{"formula": "Ba2AlTaO6", "sg": "P4/mmm", "xc": "GW (G₀W₀@PBE)", "calculated energy gap [eV]": 2.4}